[PBEsol] lead zirconium selenide (PbZr3Se4) (#187): density = 7.32 g/cm³, states at Fermi level = 0.79 per eV per atom
[rev-vdW-DF2] Hf2PbH2 (P-3m1): density = 12.91 g/cm³, states at Fermi level = 0.49 per eV per atom
[r2SCAN with independent particles and r2SCAN's gap] Zr2Se3S (R-3m): electronic permittivity by independent particles = 11.21, spread of the onset of absorption between polarisations = 0.23 eV
[r2SCAN] Na3Tb(BO3)2 (#19): formation energy = -2.69 eV/atom
[r2SCAN] zinc nickel oxide (Zn2NiO4) (#65): volume = 10.4 Å³/atom
[isotropic Eliashberg theory in PBEsol] In3SbTe2 (Immm): superconducting temperature by isotropic Eliashberg theory = 0.2 K
[r2SCAN+rVV10] gold thallium phosphide (Au2TlP2) (#63): computed band gap = 0.00 eV
[HSE06, of the electrons alone, at long wavelengths] jeppeite (potassium hexatitanate) (#12): birefringence = 0.216, refractive index = 2.084
[r2SCAN+rVV10] K2NaAlH6 (Fm-3m): density = 1.74 g/cm³, energy above competing phases = -38 meV/atom, cohesive energy = 2.43 eV/atom
[r2SCAN] Zn8BN (#156): density = 6.51 g/cm³, energy above competing phases = 33 meV/atom, cohesive energy = 2.52 eV/atom, states at Fermi level = 0.15 per eV per atom
[r2SCAN+rVV10] copper antimony diselenide (#36): volume = 24.3 Å³/atom
[PBEsol] Na4PtAu (I422), wavelength: 633, thickness: 10: chroma C* = 9, share of sunlight that a flat surface absorbs = 39 %, transmittance of daylight through a film 10 nm thick = 59 %, width of the hyperbolic range of photon energy = 0.00 eV, contrast of the reflectance between polarisations at 633 nm = 43 points
[HSE06] Ba2CuAsF2 (R3m): computed band gap = 1.15 eV
[r2SCAN] ZnBr3Cl (#15): electronic permittivity by r2SCAN = 4.34
[r2SCAN] Ca2InS2Cl3 (#12): formation energy = -2.04 eV/atom
[PBEsol] cesium thorium sulfide (CsThS2) (#166): volume = 29.2 Å³/atom